When the reaction Si2H6 → SiH3* + SiH3* on Ge(100)-(2×1), with one H on each dimer atom (1.28 nm² cell) is calculated with r²SCAN+rVV10, the Si-Ge distance at the transition state (a bond that the reaction forms, shorter of two) is 2.70 Å, the Si-Ge distance at the transition state (a bond that the reaction forms, longer of two) is 3.06 Å, the interatomic Si–Si distance at the TS for a bond that breaks is 2.75 Å and the lower bound on the saddle-point imaginary frequency is 187 cm-1.